Compound, System, Method, Remark, Core-level Sb 3d binding-energy shift (relative to the perfect crystal) [eV]
gallium antimonide, "substitutional Be on the Ga site (BeGa), charge -1, atom: Sb with 1 Be at 2.48 Å and 3 Ga at 2.65 Å, 2.5 Å from the defect", HSE06 ΔSCF on r2SCAN geometries, "such values missed their lab check, which had only other elements; one k-point can split like atoms by about 0.3 eV", -0.37